Calculated properties

* bare Mo(110) slab, surface Mo atom (bonded to 10 Mo, and to O of the adsorbate; 0.1 Å above the adsorbate-free surface's top heavy atom) beside intact adsorbed MeOH, adsorbate coverage of 0.89 per nm²: r2SCAN+rVV10 (remark: at best metastable, as a reacted form is lower) min. Mo-Mo bond distance 2.73 angstrom, largest bonded Mo–Mo distance 3.17 angstrom, surface–adsorbate Mo–O bond length 2.25 angstrom